DFT results

At the LDA level, CuAgCaSi₂ in I4̄m2 (external pressure of 3 GPa) shows a density of states within about 0.2 eV of the Fermi level of 0.263 states/eV per atom.
According to r2SCAN, SnGaSb in P3̄m1 has a density of states within about 0.2 eV of the Fermi level of 0.019 states/eV per atom.